DFT results

Within r2SCAN meta-GGA, a neutral Ge-site vacancy in Y2NiGe3 in No. 191 (calculated in a cell of 24 atoms) is found to have an average outward relaxation of the first-neighbor shell around the defect of -0.159 Å and a largest atomic shift in the host crystal of 0.192 Å.
A neutral Se-on-Sn antisite (site 2 of 2) in CdSn3Se4 in R-3m (32-atom cell) was studied in r2SCAN meta-GGA, where its average outward relaxation of the first-neighbor shell around the defect equals 0.044 Å and its largest atomic shift in the host crystal equals 0.379 Å.